- rutile TiO<sub>2</sub> (P4<sub>2</sub>/mnm), point defect Ag<sub>Ti</sub>, charge -2, spin 1/2, about C2h symmetry, nucleus: Ti with 6 O at 1.87 to 2.05 Å, 3.49 Å from the atom with the most spin, mean of 2 alike: DD-PBE0 on HSE06 geometries (remark: not checked against measurements) quadrupole coupling eQVzz/h of ⁴⁷Ti -14.3 MHz